Q: What does HSE give for an interstitial Ar atom (Ar$_{i}$) in zincblende BP?
A: The distance between Ar and its nearest neighbor B in the +1 charge state is 1.80 angstrom and the distance between Ar and its nearest neighbor B in the 0 charge state is 1.90 angstrom.